Calculated properties

amorphous InGaZnO4 cooled from the melt at 3 K/ps, Zn atom (neighbours O at 1.95, 2.03, 2.04, 2.09 and 2.30 Å; nearest metal Zn at 2.76 Å; 5.06 Å from the defect) at an O vacancy holding one H (charge 0; as H on metal; the missing O was bonded to 1 In, 1 Ga and 1 Zn; nearest metals Ga at 2.0 Å, In at 2.0 Å, Zn at 2.1 Å, Zn at 2.8 Å and Ga at 3.0 Å); r²SCAN (remark: not checked against measurements; a learned potential made the glass; it may ionize in a larger cell; the isotropic part lacks core polarization; this form is never the stable one in HSE06); isotropic ⁶⁷Zn hyperfine coupling constant 30.6 MHz; ⁶⁷Zn HFC tensor principal value of least magnitude 29.5 MHz; intermediate-magnitude ⁶⁷Zn A-tensor principal component 30.0 MHz; largest-magnitude ⁶⁷Zn A-tensor principal component 32.2 MHz